First-principles data

According to r2SCAN, tetragonal SrRh2Ga2(100) surface in #139 (4.3 Å film) (remark: doubtful) has a DOS within ~0.2 eV of E_F of 0.462 states/eV per atom.

At the PBEsol level, the (11-20) surface of Ti2VMoC4 in R3m (7.5 Å film) shows a DOS within ~0.2 eV of E_F of 0.426 states/eV per atom.

According to PBEsol, ScAgZn2 in F-43m has a DOS within ~0.2 eV of E_F of 0.409 states/eV per atom, an average Fermi velocity of 5.880 10⁵ m/s, an isotropic shear modulus μ (Hill approximation) of 28.78 GPa, an aggregate Young's modulus Y (VRH) of 78.65 GPa, an elastic tensor component C11 of 113.4 GPa and an elastic tensor component C12 of 90.37 GPa.

At the LDA level, a (001) slab of orthorhombic ScSi (scandium monosilicide) in #62 (5.3 Å film) shows a DOS within ~0.2 eV of E_F of 1.225 states/eV per atom.